Computed values

Compound	Space group	Functional	Density of states N(E) averaged over approximately E_F ± 0.2 eV [states/eV per atom]
CuPt7	#225	PBEsol+SOC	1.272